First-principles data

r²SCAN predicts that a neutral oxygen monovacancy (on the site with bonds of Al 1.75, Al 1.87, Al 1.87 Å) in θ-Al2O3 (neutral charge state) (remark: this method missed its lab check) has a formation energy with the chemical potential set to half the energy of a free O2 molecule of 7.09 eV.
r2SCAN with HSE06 band edges gives tetragonal MgBeSi2P4 (I-4, tetragonal) a Fermi-level limit for hole doping measured upward from the top of the valence band of 0.79 eV and an n-type Fermi-level limit below the conduction band edge of -0.23 eV.
r2SCAN+rVV10 with HSE06 band edges predicts that antisite bismuth on the barium sublattice in orthorhombic Ba2BiInSe5 (Cmc21, orthorhombic) (site 4a at 0 0.11 0) (remark: further charges may be stable) has a (0/+) level relative to the valence band maximum of 1.77 eV and a (0/+) level's depth below the conduction band minimum of 0.01 eV.
r²SCAN gives a (001) slab of K2NiF4-type Ba2RuO4 (O termination above Ba) an out-of-plane displacement of outer oxygen atoms (positive away from the slab centre) of -0.03 Å.
r2SCAN with HSE06 band edges gives silicon replacing aluminum in monoclinic ordered CuAlSe0.5S1.5 (C2, monoclinic) a number of unpaired electrons in the +1 charge state of 0.00, a number of unpaired electrons in the 0 charge state of 1 and a number of unpaired electrons in the -1 charge state of 0.00.
r²SCAN predicts that a (0001) slab of trigonal CaIr2P2 (P3221, trigonal) (Ir termination above P) has a work function φ of 4.46 eV.
HSE06 gives a (10-10) slab of trigonal Ba3Zr2TiO9 (P-3m1, trigonal) (a half-occupied layer of O termination above BaTiO, from the bulk band edges) a conduction band minimum below the vacuum level of 2.73 eV.
r²SCAN predicts that Al on Si's site next to N on Si's site in diamond cubic Si (Fd-3m) (remark: at or just beyond a band edge in HSE06) has a (2−/−) level relative to the valence band maximum of 0.95 eV.
r²SCAN gives a dilute Y solute in Sr2CuMnO3S (P4/nmm) (remark: it replaces Sr) an enthalpy of solution at saturation of 0.20 eV and a relaxation volume ΔV_rel of -1.2 Å³ per solute atom.
r2SCAN with HSE06 band edges gives K on Ba's site in Ba2GeO4 (P21/c) (site 4e at 0.32 0.66 0.58) a zero-phonon line for electron capture in charge state 0 of 4.54 eV, a lattice relaxation energy for electron capture by the 0 charge state of 1.41 eV, a mean energy of the phonons coupled to electron capture by a center of charge 0 of 47 meV, a lower bound on the Huang–Rhys factor S for electron capture in charge state 0 of 30.1, a classical activation energy for non-radiative electron capture by a centre of charge 0 of 1.73 eV and a vertical emission energy for radiative electron capture by the 0 state of 3.13 eV.
r2SCAN with HSE06 band edges predicts that nitrogen replacing oxygen in tetragonal NaLi3SiO4 (I41/a, tetragonal) (site 16f at 0.05 0.42 0.7) has a (0/+) level relative to the valence band maximum of 1.50 eV, a (0/+) level's depth below the conduction band minimum of 4.97 eV, a (−/0) level relative to the valence band maximum of 3.16 eV and a (−/0) level's depth below the conduction band minimum of 3.31 eV.
r²SCAN gives the (0001) surface of Ca2MnPt3 (R-3m) (ending in half a plane of Mn over Ca) a surface energy σ of 1.27 J/m².
r²SCAN predicts that double perovskite Sr2ZnMoO6 (I4/m, tetragonal) has a calculated min. direct gap of 2.76 eV.
r2SCAN with HSE06 band edges gives Ca vacancy in SrCaF4 (R-3m) (remark: further charges may be stable) a zero-phonon line for electron capture in charge state -1 of 5.50 eV, a lattice relaxation energy for electron capture by the -1 charge state of 2.81 eV, a mean energy of the phonons coupled to electron capture by a center of charge -1 of 48 meV, a lower bound on the Huang–Rhys factor S for electron capture in charge state -1 of 58.1, a classical activation energy for non-radiative electron capture by a centre of charge -1 of 0.65 eV and a vertical emission energy for radiative electron capture by the -1 state of 2.70 eV.
HSE06 predicts that the lanthanum–aluminum complex (La_Zr–Al_Hf) in monoclinic ordered Hf0.5Zr0.5O2 (Pc, monoclinic) (an ordered alloy) (remark: Al_Hf–La_Zr(0) can rearrange into a lower defect; the host may rearrange around Al_Hf–La_Zr(0); Al_Hf–La_Zr can rearrange into a lower defect) has a metastable (−/0) level relative to the valence band maximum of 1.80 eV and a metastable (−/0) level's depth below the conduction band minimum of 3.78 eV.
r²SCAN gives a neutral rhodium monovacancy in NiAs-type RhBi (P63/mmc, hexagonal) (Rh-rich) a formation energy without structural relaxation of 0.34 eV and a total magnetic moment change ΔM of 0.0 μ_B.
r2SCAN with HSE06 band edges gives lanthanum replacing barium in monoclinic Ba3Bi2(PO4)4 (C2/c, monoclinic) (site 4e at 0 0.05 0.25) a ZPL energy for hole capture by the 0 charge state of 3.88 eV, a lattice reorganization energy λ (h⁺ capture, initial q = 0) of 1.64 eV, an avg. phonon energy (h⁺ capture at q = 0) of 45 meV, a lower limit of the Huang-Rhys parameter for hole capture at q = 0 of 36.6, a classical hole capture barrier from the configuration coordinate diagram (initial charge 0) of 0.77 eV and an emission maximum assuming radiative hole capture by a center of charge 0 of 2.24 eV.
HSE06 gives Si on As's site in zinc-blende GaAs (F-43m) a total magnetization for charge state q = -1 of 0 μ_B.
r²SCAN predicts that the (211) surface of YCu7O12 (Im-3) (ending in O over O, from the bulk band edges) has a valence band maximum below the vacuum level of 5.76 eV.
r2SCAN+U gives a (010) slab of orthorhombic LiMnPO4 (Cmcm, orthorhombic) (a half-occupied layer of O termination above Li) an out-of-plane displacement of outer oxygen atoms (positive away from the slab centre) of -0.09 Å.
HSE06 gives iron replacing beryllium in tetragonal BeCN2 (I-4m2, tetragonal) a (0/+) level relative to the valence band maximum of 0.74 eV, a (0/+) level's depth below the conduction band minimum of 4.27 eV, a (−/0) level relative to the valence band maximum of 3.92 eV, a (−/0) level's depth below the conduction band minimum of 1.08 eV, a (3−/−) level relative to the valence band maximum of 4.67 eV and a (3−/−) level's depth below the conduction band minimum of 0.34 eV.
r2SCAN with HSE06 band edges gives Zr on La's site in La3CuSiS7 (P63) (remark: further charges may be stable) a FWHM at 300 K of the luminescence from hole capture by a centre of charge 0 of 0.33 eV.
r2SCAN+rVV10 predicts that a random alloy of CdSn0.9Si0.1As2 (I-42d) has a volume of 27.5 Å^3/atom.
r²SCAN gives a dilute Ta solute in tetragonal SrRuO3 (I4/mcm, tetragonal) (remark: it replaces Ru) an enthalpy of solution at saturation of -0.01 eV and a relaxation volume ΔV_rel of 4.2 Å³ per solute atom.
HSE06 predicts that the vacancy–silicon complex (V_Hf–Si_Hf) in baddeleyite-type HfO2 (remark: Si_Hf–v_Hf(-4) may not be converged; Si_Hf–v_Hf can rearrange into a lower defect; some electrons of Si_Hf(-2) may be the host's own; v_Hf(-4) may not be converged) has a binding energy Eb for n-type limit, EF = Ec (> 0 is attractive) of 0.68 eV.
r2SCAN with HSE06 band edges predicts that an interstitial hydrogen atom in rhombohedral Mg3V2O8 (R-3m, rhombohedral) has a ZPL energy for hole capture by the 0 charge state of 3.14 eV, a lattice reorganization energy λ (h⁺ capture, initial q = 0) of 1.12 eV, an avg. phonon energy (h⁺ capture at q = 0) of 76 meV, a lower limit of the Huang-Rhys parameter for hole capture at q = 0 of 14.7, a classical hole capture barrier from the configuration coordinate diagram (initial charge 0) of 0.90 eV and an emission maximum assuming radiative hole capture by a center of charge 0 of 2.01 eV.
r²SCAN gives a (010) slab of orthorhombic SrPdO3 (C2221, orthorhombic) (a half-occupied layer of Sr2O2 termination above 2 O) an out-of-plane displacement of outer strontium atoms (positive away from the slab centre) of -0.36 Å and an out-of-plane displacement of outer oxygen atoms (positive away from the slab centre) of -0.29 Å.
r²SCAN gives the (010) surface of MgSnN2 (Pna21) (ending in MgSnN2 over MgSnN2, pattern: 2 of 2 that end so, from the bulk band edges) a conduction band minimum below the vacuum level of 4.01 eV.
r2SCAN with HSE06 band edges gives fluorine replacing selenium in chalcopyrite CuInSe2 (remark: further charges may be stable) a (0/+) level relative to the valence band maximum of 0.75 eV and a (0/+) level's depth below the conduction band minimum of 0.01 eV.
r²SCAN predicts that the (001) surface of La2O2(O2) (C2/m) (ending in O over La, from the bulk band edges) has a conduction band minimum below the vacuum level of 1.34 eV.
r²SCAN predicts that a neutral yttrium monovacancy in tetragonal YCo9Si2 (I41/amd, tetragonal) (Y-rich) has an energy of formation of 5.03 eV.
r2SCAN+rVV10 gives the (010) surface of Ge5Te6 (C2/m) (ending in half a plane of GeTe2 over Ge) a work function φ of 4.90 eV.